Simulation summary

## NaAg3Ti2Se6 in #8
r2SCAN+rVV10 results
density ρ: 5.62 g/cm³
ΔE vs. competing phases: 69 meV atom⁻¹
cohesive energy: 3.86 eV/atom

## Mg4ZrN4 in #2
r2SCAN results
highest principal lattice thermal conductivity (LTC) at room temperature from an r2SCAN phonon BTE calculation: 8.08 W/m·K
phonon thermal conductivity divided by linear expansion coefficient at room temperature from r2SCAN: 0.81 MW/m

## KTl2Cl3 in #65
r2SCAN results
mean atomic volume: 31.0 Å³ per atom

## YFe2B2 in #139
r2SCAN results
B_0: 142 GPa

## Cu2AuTaTe4 in #111, carriers: holes
PBEsol, with HSE06's band energies results
mobility of holes along the most favourable axis, computed using full matrix elements: 840 cm² V⁻¹ s⁻¹
hole mobility perpendicular to the c axis in a tetragonal, trigonal or hexagonal crystal: 690 cm² V⁻¹ s⁻¹
μ_h along c (tetragonal, trigonal or hexagonal): 840 cm² V⁻¹ s⁻¹
hole mobility weighted by the density-of-states effective mass to the power 3/2: 160 cm² V⁻¹ s⁻¹
momentum scattering time of holes: 160 fs
abs(S) at n_h = 10¹⁸ cm⁻³ (same model): 350 μV K⁻¹

## Mg7B10O2 in R-3m
r2SCAN results
theoretical E_gap: 0.00 eV

## Co3RuB5 in Cmcm, pair: Co Ru
a learned potential results
lowest two-atom swap energy from a machine-learned potential (MLIP-relaxed cells, no DFT relaxation): -0.03 eV
lowest alternative site-ordering energy with the crystal as zero, by MLIP on cells optimised with the MLIP and not DFT (smallest cells, or any cell when clearly below zero): 10 meV atom⁻¹

## HfNiSi in P-62m
r2SCAN results
density ρ: 10.16 g/cm³
ΔE vs. competing phases: 74 meV atom⁻¹
cohesive energy: 6.07 eV/atom
total density of states (TDOS) at E_F: 0.46 per eV per atom

## Cd4OS3 in #31
G₀W₀@r2SCAN (with r2SCAN's spin-orbit coupling added) results
theoretical spin-orbit-corrected G0W0 minimum direct gap: 1.95 eV
theoretical G₀W₀+SOC gap difference E_g(direct) − E_g(fundamental): 0.00 eV

## LaCo4Sn3Sb9 in #146, temperature: 300, bands: hse06, carriers: electrons, doping: 19
r2SCAN's bands fitted to HSE06's (with spin-orbit coupling) results
HSE06+SOC band gap of the bands used: 0.39 eV

## Li2BaGeSe4 in #121, temperature: 300, bands: hse06, carriers: holes, doping: 19
phonons at Γ and the response to a field (r2SCAN+rVV10) results
AMSET input static dielectric constant ε_0: 9.1
effective POP energy: 27 meV

## (10-1)-oriented Sc3SiSe2 surface in #15
r2SCAN results
surface energy σ: 0.68 J m⁻²

## Ti in R-3m
r2SCAN+D4 results
ΔH_f: 0.06 eV/atom

## (001)-oriented FePt2SbO8 surface in #3
r2SCAN+U results
remark: may be polar
surface energy σ: 1.78 J m⁻²

## Pt3SeS2 in #131
r2SCAN results
mean atomic volume: 19.6 Å³ per atom

## (100)-oriented ordered ZnIn3.75Ga0.25ON4 surface in #1
r2SCAN+rVV10 results
surface energy σ: 1.36 J m⁻²

## LiMg2InS4 in #10, carriers: electrons, per-atom: 0.05
r2SCAN results
superconducting critical temperature T_c with 0.05 added electrons per atom in r2SCAN: 0.1 K
T_c (anisotropic, r2SCAN, 0.05 e⁻/atom doping): 0.1 K
λ (r2SCAN, electron doping of 0.05 e/atom): 0.30
logarithmic average phonon frequency ω_log at a doping of 0.05 electrons per atom in r2SCAN: 24.0 meV

## ordered W0.5Mo0.5O3 in #2, ISPIN = 1
r2SCAN results
density ρ: 5.84 g/cm³
cohesive energy: 6.02 eV/atom

## NaSc2ZrO2N2 in #166
r2SCAN+rVV10 results
reflectance contrast between polarisations at 633 nm: 34 points

## LuV(BO3)2 in R-3
r2SCAN+U results
remark: the magnetic order is undecided
maximum local magnetic moment: 1.59 μB
saturation magnetization: 0.23 T
min(E_non-FM) − E_FM: 0.0 meV per magnetic atom

## YSc2Ti3B12 in #183
r2SCAN results
net magnetization: 0.00 μ_B/atom

## CeHf3O8 in P-1, (11-2) surface
r2SCAN results
surface energy σ: 1.05 J m⁻²

## MgV2Pt3Ge3 in Imm2
SCAN results
net magnetization: 0.00 μ_B/atom

## CdGa2GeAs4 in I-42m
HSE06 results
theoretical E_gap: 0.82 eV